ordered Mg0.6Zn0.4S0.6Se0.4 in R3m, rhombohedral, uniaxially strained by -1.5% along [1-100] by PBEsol → ε(0) 8.0
Cr2FeAl intermetallic in Pmmm, orthorhombic by PBEsol+DMFT → highest long-lived on-site d-electron moment in the paramagnetic (PM) phase 0.536 Bohr magnetons, largest equal-time local magnetic moment of any d shell 2.057 Bohr magnetons, effective mass enhancement 1.575
cesium scandium selenide (CsScSe2) in R-3m, rhombohedral by LAK (remark: doubtful: it includes the strain energy of another functional's geometry) → formation enthalpy -1.77 eV/atom
Cu2AlTlSe4 in I-4 by PBEsol → second-order elastic constant C44 32.30 GPa, polycrystalline Poisson's ratio ν (Hill average) 0.338, polycrystalline P-wave velocity 3.950 km/s, polycrystalline transverse sound velocity 1.953 km/s, Debye temperature Θ_D from the average sound velocity 229.1 K